LuOsB2 [Pnma], geometry optimized at the r²SCAN level, axis convention b < a < c | LAK | ⟨v_F⟩: 2.57 ×10⁵ m/s
V_O near the a-HfO2/a-InGaZn4O7 interface, 0.6 Å into the a-InGaZn4O7 from interface 1 | r2SCAN meta-GGA (remark: one site in one model; shallow levels aren't counted; a nearby site is lower; a lower state of another sort isn't counted; includes a wider rearrangement of the stack; a lower structure may be missing) | stable defect charge from VBM to CBM of amorphous InGaZn4O7: 2 e
zinc-blende GeSi [F-43m], W substitutional on Ge (W(Ge)), ordered structure, neutral defect with 2 unpaired electrons, defect concentration 1×10²⁰ cm⁻³, T = 300 K, RTA | HSE06 (partly with r2SCAN force constants) + T-matrix and Boltzmann transport (remark: the same calculation in r2SCAN missed its lab check; leaves out scattering by the defect's spin or reorientation; from a small supercell, whose images affect the defect strongly; the real, disordered material conducts heat much less well) | phonon frequency at 50% thermal conductivity accumulation: 1.3 THz | phonon mean free path Λ corresponding to a normalized cumulative thermal conductivity of 50%: 660 nm
SnO2:Sb (P42/mnm, 3.12% of Sn sites, [Sb] = 8.6×10²⁰ cm⁻³), periodic neutral impurities, r2SCAN lattice of the undoped host, spin-orbit coupling neglected | r2SCAN meta-GGA (remark: the same calculation in HSE06 missed its lab check) | c-axis electron conductivity mass of the pristine host under equivalent rigid-band n-type doping: 0.332 m_e | rigid-band optical mass m*_opt perpendicular to c of the undoped crystal at matched electron density: 0.405 m_e
InGaZnO4 (amorphous, low density, 4.75 g/cm³), O atom (bonded to 1 In, 1 Ga and 1 Zn; 3.69 Å from the defect) at an O vacancy holding one H (charge +1; as H on metal; the missing O was bonded to 3 In; nearest metals In at 2.0 Å, In at 2.2 Å, In at 2.3 Å, Ga at 3.2 Å and Zn at 3.6 Å) | HSE06 on r2SCAN geometries (remark: such values missed their lab check; a learned potential made the glass) | ¹⁷O quadrupole coupling constant (C_Q): 3.94 MHz
monoclinic ZrO2, space group P21/c, with Ce substituted on 6.25% of the cation sublattice, on a (111) polar-phase template at +2% epitaxial strain, in its own energetically favored orientation, one Zr30Ce2O64 quasirandom configuration | r2SCAN+rVV10 (remark: not checked against measurements) | pseudocubic lattice parameter, shortest axis: 5.004 Å | intermediate pseudocubic lattice parameter: 5.152 Å | largest pseudocubic lattice parameter: 5.363 Å
TiSi2 [Cmcm] | PBEsol on rescaled r2SCAN geometries (remark: not checked against measurements) | area-normalised bulk conductance in the ballistic limit ([100] direction, 300 K): 0.378 ×10¹⁵ S/m²
2H-AlN, Si interstitial (Si(i)), defect charge +2, conc. 1E20 cm-3, temp. 300 K, relaxation-time approx., w/o free-carrier scattering | HSE06 (partly with r2SCAN force constants) + T-matrix and Boltzmann transport (remark: the same calculation in r2SCAN missed its lab check on dopants that give free carriers; the defect's scattering is probably a little low; rough, as a distortion around the defect is nearly unstable) | phonon frequency at 50% thermal conductivity accumulation: 4.4 THz | phonon mean free path Λ corresponding to a normalized cumulative thermal conductivity of 50%: 190 nm
Cu2O(100) with a bridging OH density of 5.6 nm⁻², as a model of the native oxide on Cu, reaction [C5H7O2]* + Ru(tmm)(CO)3 → [C5H7O2]Ru(tmm)(CO)2* + CO (Ru(tmm)(CO)3 = tricarbonyl(trimethylenemethane)ruthenium) at a full inhibitor layer of acetylacetone (enol) (bound by Hacac + OH* → C5H7O2* + H2O; 2.8 per nm²), surface cell area 1.43 nm² | rev-vdW-DF2//r2SCAN+rVV10 (remark: not checked against measurements; an unconfirmed saddle) | ΔE‡ relative to the separated reactants: 1.81 eV | activation energy from the adsorbed state: 2.16 eV
Ni5Al3 [Cmmm], Cl on Ni's site, the 4e Ni site, with the a axis shorter than b | r2SCAN meta-GGA | relaxation volume in a 192-site supercell: 10.9 Å³ | d_min(defect–Ni): 2.13 Å | off-centre displacement of the Cl defect atom from its site: 0.61 Å | Q_Bader(Cl), defect atom: -0.96 e
Si DB (back-bond neighbors: 1 Ge, 1 O, 1 Si) near the SiO2/strained Si0.5Ge0.5(001) interface (in-plane lattice constant of Si), 0.7 Å into the Si0.5Ge0.5 from interface 2, total charge +1, reaction: among the atoms of Si-H + H on an anion, a step that breaks O-H and forms H-H | HSE06 hybrid DFT (remark: one path at one site in one model; a more direct path may be much lower; the H2 is bound to the site; this method missed its lab check) | E_saddle w.r.t. isolated dangling bond (q = 0) + H2(g) + hole at the Si0.5Ge0.5 VB edge: 0.49 eV
rutile SnO2 [P42/mnm], Ni substitutional on Sn (Ni(Sn)), charge 0, atom: Sn with 6 O at 2.05 to 2.07 Å, 4.8 Å from the defect | HSE06 ΔSCF on r2SCAN geometries (remark: such values missed their lab check, which had only other elements) | Sn 3d core-electron binding energy shift (ΔCEBE) relative to the pristine lattice: -0.03 eV
the aqueous cleavage of the Si-N bond of Si(CH3)3-NHSiH3 (a cluster model of SiCN) by water, 3 further explicit waters, in pure water, direct path with no adduct | PBE0-D3(BJ)/SMD//B3LYP-D4 (remark: this method missed its lab check) | reactant-complex free energy at 25 °C, referenced to the free reactants: 15.8 kJ mol⁻¹ | relative free energy of the TS (Si-O formation, Si-N cleavage and H transfer, separated reactants = 0, 25 °C): 121.7 kJ mol⁻¹ | ΔG of the product complex vs. separated reactants (25 °C): -14.2 kJ mol⁻¹
Ir(211) with adsorbed CF3C(O)CCOH | detailed balance with unit sticking on rev-vdW-DF2 (remark: this method missed its lab check on binding energies) | log10(k_d/s⁻¹) for desorption at 200 °C: -25.8 | log10(k_d/s⁻¹) for desorption at 300 °C: -17.8 | log10(k_d/s⁻¹) for desorption at 400 °C: -12.2
pristine TiN(100), reaction Mo(PhEt)2 → C16H19Mo* + H* (by C-H scission, on the surface's metal atoms; Mo(PhEt)2 = bis(ethylbenzene)molybdenum) at a full inhibitor layer of bis(dimethylamino)dimethylsilane (bound by SiMe2(NMe2)2 → SiC4H12N* + C2H6N*; 1.1 per nm²), less one molecule per cell,, surface cell area 1.78 nm² | rev-vdW-DF2//r2SCAN+rVV10 (remark: not checked against measurements; a structure isn't fully relaxed; from a constrained structure, not a true saddle) | ΔE‡ relative to the separated reactants: 0.31 eV | change in transition-state energy due to the inhibitor (inhibited − uninhibited, most favorable site on each): 0.13 eV
*CH3C(CH2)OH → *CH3C(CH)OH + *H on the Co/Si-terminated CoSi2(110) facet | r2SCAN+rVV10//rev-vdW-DF2 (remark: the same calculation in rev-vdW-DF2 missed its lab check) | reaction barrier measured from the adsorbed reactant: 0.89 eV | E_TS − E(gas-phase reactant): -0.62 eV
4H-SiC [P63mc], Ru substitutional on C (Ru(C)), 4H phase, carbon k position, uncharged | r2SCAN meta-GGA | Ru off-centering distance d_off: 0.08 Å
adsorbed SiH3OC(CH3)(CHC(CH3)(O)) on IrSi(011) (Si termination, lattice parameters b < a < c) | optB88-vdW//rev-vdW-DF2 (remark: the same calculation in rev-vdW-DF2 missed its lab check on binding energies; a lower, chelated state may have been missed) | ΔG_ads (harmonic approximation, 200 °C, 10 Pa): -0.30 eV | ΔG_ads (harmonic approximation, 300 °C, 10 Pa): 0.02 eV | ΔG_ads (harmonic approximation, 400 °C, 10 Pa): 0.32 eV
H_i near the SiO2/4H-SiC interface on the polar c-plane faces, 4.7 Å into the 4H-SiC from interface 2, the C face, (000-1), of 4H-SiC against SiO2, bonded to 1 C + 1 Si at charge +1, bonded to 3 Si at charge -1, Fermi level at the VBM of 4H-SiC, against H2 molecules | HSE06 hybrid DFT (remark: one site in one model; not checked against measurements) | ΔE_f, charge state +1: 0.60 eV | ΔE_f, charge state 0: 2.96 eV | ΔE_f, charge state -1: 4.20 eV
a-In–Ga–Zn–O with cation ratio In:Ga:Zn = 1:3:6, Ga atom (neighbours O at 1.85, 1.88 and 1.90 Å; nearest metal In at 3.06 Å; 2.57 Å from the defect) with the most spin in its sphere at an O vacancy holding one H (charge 0; as H on metal; the missing O was bonded to 2 In, 1 Ga and 1 Zn; nearest metals In at 1.9 Å, Zn at 2.0 Å, Ga at 2.6 Å, In at 2.6 Å and Zn at 3.0 Å) | HSE06 on r2SCAN geometries (remark: a learned potential made the glass; this form is never the stable one in HSE06) | s-orbital spin population in the atom's PAW sphere: 0.140 electrons | p-orbital spin population in the atom's PAW sphere: 0.121 electrons | d-orbital spin population in the atom's PAW sphere: 0.006 electrons
Ru [P63/mmc], tensile axis ∥ [10-10], all other σ_ij = 0 | DFT (PBEsol) | tensile Cauchy stress σ at a strain of 15%: 42.7 GPa | tensile Cauchy stress σ at a strain of 16.2%: 42.7 GPa | tensile Cauchy stress σ at a strain of 17.5%: 42.7 GPa | tensile Cauchy stress σ at a strain of 20%: 41.3 GPa
bare hexagonal La2O3(0001), Cl atom (bonded to 3 La of the surface) of the adsorbed product of the step MoO2Cl2 → MoO2Cl* + Cl*, coverage 0.83 per nm² | HSE06 ΔSCF on r2SCAN+rVV10 geometries (remark: its lab check passed, but had no case like this; the product may have lower forms; a little less sure, as it converged slowly) | BE(Cl 2p3/2) relative to E_vac of the surface prior to adsorption (single-line experimental calibration): 203.21 eV
Si-Si bond cleavage in SiH(SiH3)2-SiH3 (a cluster model of silicon) by HCl in aqueous solution, 3 more waters included explicitly, 1 mol dm⁻³ etchant with its components already associated, proceeds directly with no adduct | DLPNO-CCSD(T)/CBS//B3LYP-D4 plus ωB97M-V/SMD solvation (remark: this method missed its lab check; the change with temperature is unreliable) | common logarithm of the transition-state theory (TST) rate per bond per second with 1 molar pre-associated etchant at 80 °C: -10.3
diffusion of the Mo vacancy along the coincidence interface of tetragonal MoSi2(110) with bcc Ta(110), heterointerface cell of 3:7 surface cells at 24.7°, Ta lattice strained to fit by 1.4% and -3.1% | r2SCAN meta-GGA (remark: this method missed its lab check; an idealized interface) | migration activation energy E_a,m parallel to [-111]: 3.87 eV | E_m in the plane, perpendicular to [-111]: 3.90 eV | lowest-direction migration energy relative to bulk: -2.03 eV | migration barrier in the easiest direction minus the bulk's, plus the segregation energy: -3.25 eV
non-crystalline In-Zn oxide of metal composition In:Zn = 1:5, O atom (bonded to 4 Zn; 3.98 Å from the defect) at an O vacancy holding two H (charge +2; as one H on metal and a hydroxyl; the missing O was bonded to 3 In; nearest metals In at 2.1 Å, In at 2.2 Å, In at 2.9 Å, Zn at 3.5 Å and In at 3.6 Å) | r2SCAN meta-GGA (remark: such values missed their lab check; a learned potential made the glass) | ¹⁷O quadrupole coupling constant (C_Q): -1.94 MHz | η_Q: 0.65
wurtzite AlN with Ca on 8.33% of the cation sites and Ge on 8.33% of the cation sites, stress-free, one quasi-random Al40Ca4Ge4N48 cell, single domain | HSE06 hybrid DFT (remark: not checked against measurements) | elastic stiffness coefficient c11 (Voigt notation): 351 GPa | elastic stiffness coefficient c12 (Voigt notation): 131 GPa | elastic stiffness coefficient c13 (Voigt notation): 110 GPa | elastic stiffness coefficient c33 (Voigt notation): 330 GPa | elastic stiffness coefficient c44 (Voigt notation): 103 GPa
α-cristobalite SiO2(101) slab with 4.9 surface NH2 sites per nm², reaction N-H* + InMe3 → N-InMe2* + CH4 (first ligand exchange), cell area 1.63 nm² | transition-state theory on RPBE//r2SCAN+rVV10 (remark: r2SCAN+rVV10 missed its lab check on barriers; the surface is metastable, as it has a lower form) | log10(k_f/s⁻¹) at 100 °C starting from the adsorbed pre-reaction complex: -4.7 | log10(k_f/s⁻¹) at 200 °C starting from the adsorbed pre-reaction complex: -1.0 | log10(k_f/s⁻¹) at 300 °C starting from the adsorbed pre-reaction complex: 1.4 | log10(k_f/s⁻¹) at 400 °C starting from the adsorbed pre-reaction complex: 3.1
gas-phase dissociation EtOH⁺ → C2H5 + OH⁺, parent molecule: ethanol | ωB97M-V//ωB97X-D3(BJ) (remark: not checked against measurements) | fragmentation energy at 0 K: 6.76 eV
Ir(CO)3⁺ formation from gas-phase IrF(CO)3 (e⁻ + IrF(CO)3 → Ir(CO)3⁺ + F + 2e⁻) | PBE0-D3(BJ)//ωB97X-D3(BJ) (remark: not checked against measurements) | thermodynamic threshold energy at 0 K: 12.30 eV
Si dangling bond (backed by two Si and one O) near the interface of SiO2 on Si(001) (model 3), 0.7 Å into the Si from interface 2, total charge +1, reaction: Si-H + H on an anion → bare Si + H2 | r2SCAN meta-GGA (remark: one path at one site in one model; the H2 is bound to the site; the same calculation in HSE06 missed its lab check) | initial-state energy E_IS referenced to an isolated neutral DB, H2(g) and a hole at the silicon valence band edge: 0.09 eV | relative energy of the transition state (zero: isolated neutral dangling bond + gaseous H2 + hole at the top of the Si valence band): 0.24 eV | final-state energy E_FS measured from the separated neutral dangling bond, gas-phase H2 and hole at the top of the Si valence band: 0.18 eV
freestanding (0001)-oriented film of wurtzite GaN (P63mc, 10 cation layers thick), 2×2 lateral supercell (A = 35 Å²), F⁻ anions added on the positive polar face and H⁺ cations on the negative one, 3 per face | PBEsol on r2SCAN+rVV10 geometries (remark: not checked against measurements) | specific surface energy (mean of both faces, relative to the crystal and free HF at 0 K): 0.17 J/m² | relative energy (bulk P63mc wurtzite plus free HF at 0 K set to zero): 18.5 meV per cation | total-energy change per pair of compensating surface charges, relative to the bare film, with HF consumed (negative if favored): -4.344 eV
dissociative electron attachment to gas-phase GeBrI2 yielding GeBrI⁻ + I | r2SCAN-D4//ωB97X-D3(BJ) (remark: not checked against measurements) | thermodynamic threshold energy at 0 K: -0.66 eV